Computed values

At the DFT (r2SCAN) level, Rh3Al [Pmmn] shows a volume of 13.7 Å³ per atom.